Calculated properties

Calculations on the clean (001) surface of anatase TiO<sub>2</sub> with 10.9 O nm⁻² exchanged for F at a ratio of 2 F per O (1.28 nm² cell) with r2SCAN+rVV10 (remark: a rebuilt layer, which a real surface needn't reach; from a provisional projection; the starting surface has a lower form) yield a mean ICOHP in the starting surface of the titanium–oxygen back bonds that remain intact, surface Ti subsequently bonded to 3 added F of -4.18 eV and a post-modification mean ICOHP of surviving back bonds to O at surface Ti bonded to 3 added F of -3.88 eV.
Calculations on the C-C pair (C off-centre on a vacant Ni site) in NiSi (Pnma) (MnP type structure, 96-site supercell) with r2SCAN meta-GGA (remark: the two sharing one site, which wasn't tried, may be lower) yield a C–C distance in the lowest-energy configuration found of 1.56 Å.
Calculations on W randomly substituted for Ti in titanium disilicide (Fddd) (6.2 per 100 lattice sites, or 19% of the Ti sites) with LDA on PBEsol geometries yield an electronic density of states at the Fermi energy, N(E<sub>F</sub>) of 0.23 states/(eV atom).
With LAK on r2SCAN geometries, we obtain for an O atom (bonded to 3 In and 1 Zn; to 3 In and 2 Zn without the defect; 1.50 Å from the defect) at an O vacancy (charge +2; the missing O was bonded to 2 In, 1 Ga and 1 Zn; nearest metals Ga at 2.0 Å, In at 2.1 Å, Zn at 2.2 Å, In at 2.2 Å and In at 3.4 Å) in In-Ga-Zn oxide (amorphous, 3:2:1 metal atomic ratio) (remark: such values missed their lab check; a learned potential made the glass; the sign means little, as η is near 1) an oxygen-17 quadrupolar coupling C_Q of -2.58 MHz.
With RPBE on r2SCAN geometries, we obtain for iridium at the carbon position in ditungsten carbide (P-31m) (the lowest of the inequivalent sites, rich limits set by the pure elements or spontaneous vacancies, ignoring other compounds) (remark: not checked against measurements) an Ir impurity formation energy in the W-rich limit, referenced to bulk Ir of 4.32 eV and an Ir impurity formation energy in the C-rich limit, referenced to bulk Ir of 4.42 eV.
Calculations on the transition state of the gas-phase protolysis Ta(CH3)3Cl2 + CH3OH → Ta(CH3O)(CH3)2Cl2 + CH4 (singlet path) with ωB97X-D3(BJ) yield a bond-forming H···C distance of 1.49 Å and a BO_Mayer(H–C) of the forming bond of 0.34.
Calculations on a free-standing (101) slab of tetragonal (P42/nmc) Hf<sub>0.5</sub>Zr<sub>0.5</sub>O<sub>2</sub> with 6 cation layers (indexed on a 3.6 × 3.6 × 5.2 Å cell, Hf and Zr in alternate planes, bare, doped with 2 Lu for Hf and 1 O vacancy per 45 Å² cell, dopants in the outermost cation layer) with one-shot HSE06 on r2SCAN+rVV10 orbitals and geometries (remark: not checked against measurements; the doped film is only metastable; the k-mesh can miss a band edge; 4f levels left out) yield an ionisation energy at the face closer to the dopants of 7.44 eV, an ionization potential on the side away from the dopants of 7.76 eV, an EA (surface nearest the dopants) of 1.92 eV, a far-side electron affinity of 2.24 eV and a computed band gap E<sub>g</sub> (counting any surface states) of 5.5 eV.
With r2SCAN+rVV10, we obtain for a single Bi adatom at a close-packed step of Ni(100) (remark: this method missed its lab check on barriers) a diffusion barrier for hops on the terrace above the step of 0.659 eV, a step-edge diffusion barrier (hopping along the step's foot) of 0.384 eV, a step-descent barrier by hopping, from the upper step edge of 1.160 eV, a saddle-point energy for hopping down the step relative to the terrace-diffusion saddle point of 0.656 eV, an activation energy for step descent via the exchange mechanism, starting at the upper edge of 0.996 eV and an ESB for descent by exchange (descent transition state relative to terrace transition state) of 0.492 eV.
Calculations on Si<sub>3</sub>H<sub>8</sub>* dissociation to SiH<sub>3</sub>SiH<sub>2</sub>SiH<sub>2</sub>* + H* on the (110) face of Si-terminated Mo<sub>3</sub>Si carrying 3.7 PF<sub>3</sub> per nm² (1.35 nm² cell) with harmonic transition-state theory on optB88-vdW//rev-vdW-DF2 (remark: the same calculation in rev-vdW-DF2 missed its lab check on clean surfaces' barriers; the layer rearranges into a higher form than its reference, and a lower one may exist) yield a base-10 logarithm of the forward reaction rate constant in s⁻¹ at 200 °C of 12.3, a base-10 logarithm of the forward reaction rate constant in s⁻¹ at 300 °C of 12.5, a base-10 logarithm of the forward reaction rate constant in s⁻¹ at 400 °C of 12.6, a log10(k<sub>rev</sub>/s⁻¹) at 300 °C, per site at unit coverages of 10.2 and a log10 of the unblocked reaction probability per gas-surface encounter at 300 °C (no blocking by the layer) of 0.0.
With RPBE ΔSCF on r2SCAN+rVV10 geometries, we obtain for a surface Ti atom (bonded to 5 N, and to Cl of the adsorbate; 0.1 Å below the adsorbate-free surface's top heavy atom; one of 5 alike) beside the adsorbed product of the step SiCl3* → SiCl2* + Cl* (earlier: Si2Cl6 dissociates at its bond to SiCl3; SiCl3 = trichlorosilyl) on bare TiN(100) (coverage 0.86 per nm²) (remark: its lab check passed, but had no case like this; the program warned about the relaxation's electronic state; the product may have lower forms) a ΔBE(Ti 2p3/2) vs. the substrate peak of 0.13 eV.
With r2SCAN+rVV10, we obtain for one Pb atom on suspended single-layer 1H-WS<sub>2</sub> with a pair of neighbouring V_S in the upper face (where it lands from below) (remark: this method missed its lab check) a vertical displacement from the sheet midplane, upward positive of -3.83 Å.
With RPBE//rev-vdW-DF2, we obtain for the reaction cyclo[CCHCHCHCHCH]* → cyclo[CCCHCHCHCH]* + H* on Rh(100) an E<sub>a</sub> from the adsorbed reactant of 0.39 eV.